Computed values

compound; space group; case; method; remark; result
orthorhombic Ti2ZrCr2CN4; Imm2; -; r²SCAN; -; mean atomic volume 10.0 Å³ per atom
monoclinic Cu5NiCo4; Cm; (100) plane strained biaxially by +2.4%; GGA-PBEsol; -; net magnetic moment μ 0.68 Bohr magnetons per atom
monoclinic Sn2TaS4Se2; C2/m; -; TM; -; density of states N(E) averaged over approximately E_F ± 0.2 eV 0.216 states/eV per atom
tetragonal In5Ru4Fe; P4/mmm; under an applied pressure of 2.5 GPa; GGA-PBEsol; -; net magnetic moment μ 0.22 Bohr magnetons per atom
orthorhombic ordered CrSeCl0.5I0.5; Pmm2; (001) plane strained biaxially by +2%; rev-vdW-DF2; -; net magnetic moment μ 1.00 Bohr magnetons per atom
tetragonal InTiSc2; P4/mmm; at the lattice parameters of Sc2ZrIn; HSE; -; "single-crystal elastic constant C13 53.45 GPa; single-crystal elastic constant C33 66.22 GPa; single-crystal elastic constant C44 71.35 GPa; Poisson's ratio (Voigt–Reuss–Hill average) 0.259; v_L (polycrystal) 4.771 km s⁻¹; polycrystalline transverse sound velocity 2.722 km s⁻¹"
La2Fe17; R-3m; +2% biaxial strain in the (0001) plane; MACE-MPA-0 (machine-learned potential); -; "strain energy E_s 7.042 meV/atom; mean in-plane stress σ_∥ (positive = tensile) 3.912 GPa"
tetragonal ZrNbSi2Bi2; P4mm; -; M06-SX; -; calculated E_g 0.00 eV
LaTiNi2Ge2; P-3m1; -; WC; -; density of states N(E) averaged over approximately E_F ± 0.2 eV 0.649 states/eV per atom
LiAlO2; Aem2; -; MS2; -; calculated E_g 3.87 eV
monoclinic C8H6Te2; P21/c; -; rVV10; doubtful; average electron effective mass 1.92 m_0
CuInSTe; R3m; -; PET-OMat-S (machine-learned potential); without LO-TO splitting; top zone-centre optical mode 238 cm⁻¹